* the (33-62) twin boundary in WC-type TaN: PBEsol + Landauer transport (remark: the same calculation in r2SCAN missed its lab check on pure metals' clean boundaries; sensitive to the cell, as the crystal has few channels) AR 42.0 fΩ m², mean probability of electron backscattering at the interface 65.0 %, areal Landauer conductance 0.01550 ×10¹⁵ S/m²
* Σ33 (714)[11-2] symmetric tilt grain boundary in fcc Cu: r²SCAN + Landauer transport (remark: this method missed its lab check) AR 0.128 fΩ m², mean probability of electron backscattering at the interface 12.9 %, areal Landauer conductance 1.007 ×10¹⁵ S/m²